{"formula": "TiO2(101) (anatase, clean surface)", "case": "Mo atom (bonded to O and 4 Cl, and to O of the surface) of intact adsorbed MoOCl4, areal coverage of 0.86 per square nanometer", "xc": "r2SCAN ΔSCF on r2SCAN+rVV10 geometries", "remark": "not checked against measurements; partly dissociated, with a bond stretched by over 18%; at best metastable, as a reacted form is lower; less sure for a transition metal in a compound", "Mo 3d5/2 CLS, initial-state component, relative to Mo bonded to O and 4 Cl in MoOCl4(g) [eV]": -0.19}
{"formula": "clean (001) face of HfO2 in the monoclinic phase", "case": "Mo atom (bonded to 6 F, and to O of the surface) of intact adsorbed MoF6, areal coverage of 0.95 per square nanometer", "xc": "r2SCAN ΔSCF on r2SCAN+rVV10 geometries", "remark": "not checked against measurements; the surface is metastable, as it has a lower form; partly dissociated, with a bond stretched by over 18%; at best metastable, as a reacted form is lower; a bond of the surface opens; less sure for a transition metal in a compound", "Mo 3d5/2 initial-state shift vs. Mo bound to 6 F in MoF6(g) [eV]": -0.96}